Calculations on a neutral P vacancy in GaP (32-atom cell) with PBEsol+D3(BJ) (remark: doubtful) yield a total spin magnetic moment of the cell of 0.306 μ_B and a highest spin magnetic moment among all atomic sites of 0.018 μ_B.